Compound & Symmetry & Case & Functional & Remark & Result \\
\hline
Si0.5Ge0.5(100)-(2×1), with one H on each dimer atom & - & band of the umbrella of CH3 bonded to C (3 modes per cell) at the reacting site after the step Si-H* + Hf(NEtMe)4 → Si-Hf(NEtMe)3* + HNEtMe, 1.2 nm² cell & rev-vdW-DF2 & one random arrangement of the alloy; the product may have lower forms & harmonic band position averaged over modes with intensities as weights 1347 cm^-1 \\
amorphous InGaZnO$_4$ slab bearing 6.9 OH per square nanometer of surface & - & band of the Ga-O stretch of O bonded to Ga, In and Sn (mixed with the Sn-O stretch of O bonded to Ga, In and Sn; one mode per cell) at the reacting site before the step O-SnMe3* + H2O → O-SnMe2(OH)* + CH4 (earlier: SnMe4 binds at O-H and loses Me as CH4), in-plane cell area of 1.2 nm² & rev-vdW-DF2 & such values missed their lab check in r2SCAN+rVV10; one small patch, and a learned potential made the glass & harmonic frequency 641 cm^-1 \\
diamond-cubic Ge & Fd$\bar{3}$m, #227 & F interstitial paired with substitutional B, at the measured lattice, charge 0, Cs symmetry, local vibrational mode: the 2nd highest of 4, an asymmetric Ge-B-Ge stretch & r²SCAN & - & harmonic vibrational frequency 576 cm^-1; harmonic vibrational frequency (64-site supercell, single k-point) 588 cm^-1; harmonic vibrational frequency with the defect's ¹¹B replaced by ¹⁰B 602 cm^-1 \\
zircon-type ZrSiO$_4$ & - & H interstitial paired with P at the Si position, charge 0, Cs symmetry, local vibrational mode: the highest of 5, mainly a stretch of P-H & RPBE at r2SCAN's lattice & rough, as the stretch pulls hard on its neighbours & harmonic vibrational frequency 2535 cm^-1 \\
amorphous SiO$_2$ slab bearing 4.1 OH per square nanometer of surface & - & band of the twist of CH2 bonded to C and Si (mixed with the rock of CH3 bonded to C; one mode per cell) at the reacting site before the step O-H* + O-Si(nPr)Cl2* → (O)2Si(nPr)Cl* + HCl (earlier: Si(nPr)Cl3 binds at O-H and loses Cl as HCl), in-plane cell area of 1.5 nm² & PBEsol & such values missed their lab check in r2SCAN+rVV10; one small patch, and a learned potential made the glass & harmonic frequency 971 cm^-1 \\
hafnium oxide (HfO$_2$) & Pca2$_1$, #29 & H interstitial paired with Y at the Hf position, charge -2, C1 symmetry, local vibrational mode: the highest of 3 & r²SCAN & - & harmonic vibrational frequency 1502 cm^-1; harmonic vibrational frequency (96-site supercell, single k-point) 1504 cm^-1; harmonic wavenumber with deuterium substituted for the hydrogen atom of the defect 1075 cm^-1 \\
Si(111), with one OH on each top Si atom & - & band of the bend of OH bonded to Si (mixed with the Si-O stretch of OH bonded to Si; motion of the slab's own bonds; 5 modes per cell) at the reacting site after the step O-H* + HfCl4 → O-HfCl3* + HCl, 1.2 nm² cell & PBEsol & an idealized termination; the product may have lower forms & harmonic band position averaged over modes with intensities as weights 887 cm^-1 \\
amorphous Si$_3$N$_4$ at surface coverages of 4.3 nm⁻² for NH$_2$ and 4.3 nm⁻² for NH & - & band of the antisymmetric N-H stretch of hydrogen-bonded NH2 bonded to Si (one mode per cell) at the reacting site before the step N-H* + Hf(NMe2)4 → N-Hf(NMe2)3* + HNMe2, in-plane cell area of 1.2 nm² & PBEsol & such values missed their lab check in r2SCAN+rVV10; one small patch, and a learned potential made the glass & harmonic frequency 3540 cm^-1 \\
Mo(110) with no preadsorbed species & - & band of the skeletal bend at CH bonded to two C and Ru (the lower in wavenumber of 2 such; 2 modes per cell) at the reacting site after the step RuCp2 → Ru(C5H5)* + C5H5*, in-plane cell area of 1.1 nm² & rev-vdW-DF2 & such values missed their lab check in r2SCAN+rVV10; the product may have lower forms & harmonic band position averaged over modes with intensities as weights 562 cm^-1 \\
alpha-quartz GeO$_2$ & - & P at the Ge position paired with N at the O position, charge 0, C1 symmetry, local vibrational mode: the 3rd highest of 7, shared by the defect's P and N, in a phonon gap & HSE06 at r2SCAN's lattice & its lab check passed, but had no case like this & harmonic vibrational frequency 741 cm^-1 \\
W(110) with no preadsorbed species & - & band of the rock of CH2 bonded to C and S (mixed with the rock of CH3 bonded to C; one mode per cell) at the reacting site after the step EtSH → SEt* + H* (EtSH dissociates at a bond to H), in-plane cell area of 1.1 nm² & PBEsol & such values missed their lab check in r2SCAN+rVV10; the product may have lower forms & harmonic frequency 730 cm^-1 \\
c-BN & - & H interstitial paired with Si at the B position, charge 0, C3v symmetry, local vibrational mode: the highest of 2, mainly a stretch of Si-H & HSE06 at r2SCAN's lattice & - & harmonic vibrational frequency 2715 cm^-1 \\